Computed values

With PBEsol ΔSCF on r²SCAN+rVV10 geometries, we obtain for a surface Al atom (bonded to 3 N, and to Cl of the adsorbate; 0.1 Å above the adsorbate-free surface's top heavy atom; one of 5 alike) beside reacted TaCl5 (split into Cl4Ta (on Al and N) and Cl (on Al)) on clean AlN(10-10) (coverage 1.08 per nm²) (remark: its lab check passed, but had no case like this; other products may be lower) a ΔBE(Al 2p3/2) vs. the substrate peak of 1.02 eV.